DFT results

With HSE06's gap, shifted by Allen-Heine-Cardona theory (PBEsol) and a learned potential's expansion (of a structure that only it relaxed), we obtain for O₄Se₆Si₅ (space group I-4) a computed band gap at 300 K of 3.15 eV.